DFT results

compound & symmetry & functional & result \\
\hline
hexagonal RbAlSiO4 & #173 & r2SCAN & electric field gradient (EFG) Vzz at rubidium nuclei -1.02 ×10²¹ V/m²; (Vxx − Vyy)/Vzz at the Rb site 0.00; size of the Rb NMR quadrupolar coupling CQ 3.29 MHz; highest pure quadrupole resonance frequency of rubidium 1.65 MHz; electric field gradient (EFG) Vzz at aluminum nuclei 0.39 ×10²¹ V/m²; (Vxx − Vyy)/Vzz at the Al site 0.00 \\
tetragonal Cs2Y2Bi2S & #139 & r2SCAN+rVV10 & electric field gradient (EFG) Vzz at cesium nuclei -3.60 ×10²¹ V/m²; (Vxx − Vyy)/Vzz at the Cs site 0.00; size of the Cs NMR quadrupolar coupling CQ 0.298 MHz; highest pure quadrupole resonance frequency of cesium 0.064 MHz; electric field gradient (EFG) Vzz at yttrium nuclei -7.71 ×10²¹ V/m²; (Vxx − Vyy)/Vzz at the Y site 0.98 \\
monoclinic Fe3Ni7Pd2 & #12 & r2SCAN & electric field gradient (EFG) Vzz at palladium nuclei 2.33 ×10²¹ V/m²; (Vxx − Vyy)/Vzz at the Pd site 0.70; size of the Pd NMR quadrupolar coupling CQ 37.2 MHz; highest pure quadrupole resonance frequency of palladium 10.4 MHz \\
monoclinic Sr3Au4Zn2 & #12 & r2SCAN & electric field gradient (EFG) Vzz at zinc nuclei 4.24 ×10²¹ V/m²; (Vxx − Vyy)/Vzz at the Zn site 0.09; size of the Zn NMR quadrupolar coupling CQ 12.5 MHz; highest pure quadrupole resonance frequency of zinc 3.75 MHz \\